First-principles data

gas-phase insertion TS for SiHCl₃ + GeH₂ → GeH₂ClSiHCl₂, on the singlet surface; ωB97X-D3(BJ); modulus of the imaginary frequency ω‡ 183 cm-1; Hirshfeld partial charge summed over the first reactant's atoms 0.00 e
transition state of the gas-phase protolysis Ru(Me-amd)2(CO)2 + (CH3)2NNH2 → Ru(CH3N(CH3)NH)(Me-amd)(CO)2 + HMe-amd, singlet path; HMe-amd: N,N'-dimethylacetamidine, Me-amd: N,N'-dimethylacetamidinate; ωB97X-D3(BJ); modulus of the imaginary frequency ω‡ 1014 cm-1; Hirshfeld partial charge summed over the first reactant's atoms 0.01 e
transition state of the gas-phase protolysis Co(EtCp)2 + HCOOH → Co(EtCp)(HCOO) + EtCpH, quartet path; EtCpH: 1-ethylcyclopentadiene; ωB97X-D3(BJ); modulus of the imaginary frequency ω‡ 1255 cm-1; Hirshfeld partial charge summed over the first reactant's atoms 0.10 e; sum of atomic spin populations over the first reactant 2.95
transition state of the gas-phase oxidative addition Ir(hfac)(CO)2 + CH3CH2I → Ir(C2H5)(hfac)I(CO)2, singlet path; hfac: hexafluoroacetylacetonate; ωB97X-D3(BJ); modulus of the imaginary frequency ω‡ 376 cm-1; Hirshfeld partial charge summed over the first reactant's atoms -0.23 e
the transition state of the gas-phase abstraction Ni(dmap)2 + CH3 → Ni(CH3N(CH3)CHCH(CH3)O)(dmap) + CH4, doublet path; dmap: 1-dimethylamino-2-propoxide; ωB97X-D3(BJ); modulus of the imaginary frequency ω‡ 1764 cm-1; Hirshfeld partial charge summed over the first reactant's atoms 0.04 e; sum of atomic spin populations over the first reactant 0.50
transition state of the gas-phase ligand exchange MoH2(EtCp)2 + Al(CH3)3 → MoH(EtCp)2(CH3) + AlH(CH3)2, on the singlet surface; ωB97X-D3(BJ); modulus of the imaginary frequency ω‡ 483 cm-1; d(Mo–Al) of the additional bond between the reactants 3.28 Å; Mayer bond index of the additional Mo–Al bond joining the two reactants 0.15; Hirshfeld partial charge summed over the first reactant's atoms 0.45 e
MoO₂F₂ + TiCl₄ → MoO₂ClF + TiCl₃F TS (ligand exchange, gas phase), reaction step 2 of 2 on the singlet potential energy surface; ωB97X-D3(BJ); modulus of the imaginary frequency ω‡ 20 cm-1; Hirshfeld partial charge summed over the first reactant's atoms -0.05 e
first-order saddle point on the gas-phase protolysis pathway from W(NH₂)F₅ + NH₃ to W(NH₂)₂F₄ + HF, on the singlet surface; ωB97X-V; modulus of the imaginary frequency ω‡ 159 cm-1; Hirshfeld partial charge summed over the first reactant's atoms -0.09 e
transition state of the gas-phase abstraction Ti(CH3)2Cp2 + NH2 → Ti(CH2)(CH3)Cp2 + NH3, on the doublet potential energy surface; ωB97X-D3(BJ); modulus of the imaginary frequency ω‡ 1693 cm-1; d(C–N) of the additional bond between the reactants 2.59 Å; Mayer bond index of the additional C–N bond joining the two reactants 0.12; Hirshfeld partial charge summed over the first reactant's atoms 0.07 e; sum of atomic spin populations over the first reactant 0.46
transition state of the gas-phase ligand exchange Mo(CH2CHCH2)Cp(CO)2 + SiCl4 → MoCpCl(CO)2 + SiCl3CH2CHCH2, on the singlet surface; ωB97X-D3(BJ); modulus of the imaginary frequency ω‡ 117 cm-1; d(C–Cl) of the additional bond between the reactants 2.54 Å; Mayer bond index of the additional C–Cl bond joining the two reactants 0.24; Hirshfeld partial charge summed over the first reactant's atoms 0.43 e
ZrCl₄ + BBr₃ → ZrBrCl₃ + BBr₂Cl TS (ligand exchange, gas phase), reaction step 2 of 2 on the singlet potential energy surface; ωB97X-D3(BJ); modulus of the imaginary frequency ω‡ 32 cm-1; d(Zr–Br) of the additional bond between the reactants 2.74 Å; Mayer bond index of the additional Zr–Br bond joining the two reactants 0.56; Hirshfeld partial charge summed over the first reactant's atoms -0.03 e
the transition state of the gas-phase protolysis BBr3 + (CH3)2NNH2 → BBr2NHN(CH3)2 + HBr, singlet path; ωB97X-D3(BJ); modulus of the imaginary frequency ω‡ 410 cm-1; Hirshfeld partial charge summed over the first reactant's atoms -0.32 e
TaF₅ + SiCl(CH₃)₃ → TaClF₄ + SiF(CH₃)₃ TS (ligand exchange, gas phase), on the singlet surface; ωB97X-D3(BJ); modulus of the imaginary frequency ω‡ 189 cm-1; Hirshfeld partial charge summed over the first reactant's atoms -0.16 e
the transition state of the gas-phase silylation BBr3 + Si2Cl6 → BBr2SiCl3 + SiBrCl3, singlet path; ωB97X-D3(BJ); modulus of the imaginary frequency ω‡ 139 cm-1; d(B–Si) of the additional bond between the reactants 2.37 Å; Mayer bond index of the additional B–Si bond joining the two reactants 0.33; d(Br–Si) of the additional bond between the reactants 2.76 Å; Mayer bond index of the additional Br–Si bond joining the two reactants 0.30; Hirshfeld partial charge summed over the first reactant's atoms -0.03 e
WO₂Cl₂ + SiH₂Cl₂ → WH(O)₂Cl + SiHCl₃ TS (ligand exchange, gas phase), on the singlet surface; ωB97X-D3(BJ); modulus of the imaginary frequency ω‡ 111 cm-1; d(W–Si) of the additional bond between the reactants 3.13 Å; Mayer bond index of the additional W–Si bond joining the two reactants 0.15; Hirshfeld partial charge summed over the first reactant's atoms -0.03 e
first-order saddle point on the gas-phase protolysis pathway from Ta(CH₃)₃Cl₂ + N₂H₄ to Ta(NH₂NH)(CH₃)₂Cl₂ + CH₄, on the singlet surface; ωB97X-D3(BJ); modulus of the imaginary frequency ω‡ 1431 cm-1; d(Ta–H) of the additional bond between the reactants 2.09 Å; Mayer bond index of the additional Ta–H bond joining the two reactants 0.13; Hirshfeld partial charge summed over the first reactant's atoms -0.26 e
second transition state in the aqueous cleavage of the In-O bond of [In(OH)3-OSi(OH)3]⁻ (a cluster model of a silicate of In) by H2O2 (keeping its O-O bond), 3 further explicit waters, etchant at 1 mol/L, a path on which the metal first binds the new group; at this point: 2 H transfers; B3LYP-D4/C-PCM; modulus of the imaginary frequency ωi 1106 cm-1
the transition state of the gas-phase ligand exchange SiH(CH3)3 + SiCl(CH3)3 → SiHCl(CH3)2 + Si(CH3)4, singlet path, step 1 of 2; ωB97X-D3(BJ); modulus of the imaginary frequency ω‡ 185 cm-1; d(H–Si) of the additional bond between the reactants 1.91 Å; Mayer bond index of the additional H–Si bond joining the two reactants 0.17; d(H–Cl) of the additional bond between the reactants 1.99 Å; Mayer bond index of the additional H–Cl bond joining the two reactants 0.19; Hirshfeld partial charge summed over the first reactant's atoms 0.16 e
the transition state of the gas-phase silylation ZrCl4 + Si2Cl6 → Zr(SiCl3)Cl3 + SiCl4, singlet path; ωB97X-D3(BJ); modulus of the imaginary frequency ω‡ 113 cm-1; zirconium–chlorine interatomic distance (shorter additional reactant–reactant bond) 2.73 Å; Mayer bond order of the shorter additional Zr-Cl bond between the two reactants 0.38; Zr–Cl bond length for the longer additional bond between the two reactants 2.79 Å; bond order (Mayer) of the longer extra zirconium–chlorine bond joining the two reactants 0.32; d(Zr–Si) of the additional bond between the reactants 3.13 Å
transition state of the gas-phase abstraction Cu(P(CH3)3)Cp + O → Cu(P(CH2)(CH3)2)Cp + OH, triplet channel; ωB97X-D3(BJ); modulus of the imaginary frequency ω‡ 1936 cm-1; d(Cu–O) of the additional bond between the reactants 1.91 Å; Mayer bond index of the additional Cu–O bond joining the two reactants 0.74; d(C–O) of the additional bond between the reactants 2.42 Å; Mayer bond index of the additional C–O bond joining the two reactants 0.13; Hirshfeld partial charge summed over the first reactant's atoms 0.41 e
the transition state of the gas-phase ligand exchange Mo(CH3)Cl4 + Al(CH3)3 → Mo(CH3)2Cl3 + Al(CH3)2Cl, doublet path, step 2 of 2; ωB97X-D3(BJ); modulus of the imaginary frequency ω‡ 41 cm-1; Hirshfeld partial charge summed over the first reactant's atoms -0.11 e; sum of atomic spin populations over the first reactant 1.01
the transition state of the gas-phase ligand exchange HfF4 + BCl3 → HfClF3 + BCl2F, singlet path, step 2 of 2; ωB97X-D3(BJ); modulus of the imaginary frequency ω‡ 54 cm-1; Hirshfeld partial charge summed over the first reactant's atoms 0.06 e
first-order saddle point on the gas-phase protolysis pathway from W(NH₂)₂F₄ + NH₃ to W(NH₂)₃F₃ + HF, on the singlet surface; ωB97X-D3(BJ); modulus of the imaginary frequency ω‡ 149 cm-1; Hirshfeld partial charge summed over the first reactant's atoms -0.09 e
the transition state of the gas-phase protolysis SnClF3 + HF → SnF4 + HCl, singlet path; ωB97X-D3(BJ); modulus of the imaginary frequency ω‡ 623 cm-1; Hirshfeld partial charge summed over the first reactant's atoms 0.02 e
first-order saddle point on the gas-phase protolysis pathway from Sn(CH₃O)Cl₃ + CH₃OH to Sn(CH₃O)₂Cl₂ + HCl, on the singlet surface; ωB97X-D3(BJ); modulus of the imaginary frequency ω‡ 318 cm-1; Hirshfeld partial charge summed over the first reactant's atoms -0.04 e
MoBr₄ + SiH₂Cl₂ → MoHBr₃ + SiHBrCl₂ TS (ligand exchange, gas phase), triplet channel; ωB97X-D3(BJ); modulus of the imaginary frequency ω‡ 90 cm-1; d(Mo–Si) of the additional bond between the reactants 3.07 Å; Mayer bond index of the additional Mo–Si bond joining the two reactants 0.19; Hirshfeld partial charge summed over the first reactant's atoms 0.10 e; sum of atomic spin populations over the first reactant 1.97
the transition state of the gas-phase protolysis SiCl4 + CH3C(O)OH → SiCl3OC(CH3)(O) + HCl, singlet path; ωB97X-D3(BJ); modulus of the imaginary frequency ω‡ 226 cm-1; Hirshfeld partial charge summed over the first reactant's atoms -0.24 e
transition state of the gas-phase protolysis Al(CH3CH(CH3)O)(CH3O)(CH3) + CH3OH → Al(CH3CH(CH3)O)(CH3O)2 + CH4, on the singlet surface; ωB97X-D3(BJ); modulus of the imaginary frequency ω‡ 1286 cm-1; d(Al–H) of the additional bond between the reactants 1.79 Å; Mayer bond index of the additional Al–H bond joining the two reactants 0.15; Hirshfeld partial charge summed over the first reactant's atoms -0.05 e
transition state of the gas-phase protolysis MoH2Cp2 + HN(CH3)2 → MoH(N(CH3)2)Cp2 + H2, on the singlet surface; ωB97X-D3(BJ); modulus of the imaginary frequency ω‡ 533 cm-1; d(Mo–H) of the additional bond between the reactants 2.44 Å; Mayer bond index of the additional Mo–H bond joining the two reactants 0.12; Hirshfeld partial charge summed over the first reactant's atoms -0.07 e
transition state of the gas-phase ligand exchange Rh(EtCp)(chd) + AlH3 → RhH(chd) + AlH2(EtCp), singlet path, step 1 of 2; chd: 1,3-cyclohexadiene; ωB97X-D3(BJ); modulus of the imaginary frequency ω‡ 257 cm-1; d(Rh–Al) of the additional bond between the reactants 3.02 Å; Mayer bond index of the additional Rh–Al bond joining the two reactants 0.15; Hirshfeld partial charge summed over the first reactant's atoms 0.30 e
the transition state of the gas-phase protolysis Rh(EtCp)(cod) + HCl → Rh(cod)Cl + EtCpH, singlet path; EtCpH: 1-ethylcyclopentadiene, cod: 1,5-cyclooctadiene; ωB97X-D3(BJ); modulus of the imaginary frequency ω‡ 298 cm-1; Hirshfeld partial charge summed over the first reactant's atoms 0.47 e
ZrCl₄ + GeH₄ → ZrHCl₃ + GeH₃Cl TS (ligand exchange, gas phase), on the singlet surface; ωB97X-D3(BJ); modulus of the imaginary frequency ω‡ 212 cm-1; d(Zr–Ge) of the additional bond between the reactants 2.92 Å; Mayer bond index of the additional Zr–Ge bond joining the two reactants 0.32; d(Zr–H) of the additional bond between the reactants 2.46 Å; Mayer bond index of the additional Zr–H bond joining the two reactants 0.13; Hirshfeld partial charge summed over the first reactant's atoms -0.14 e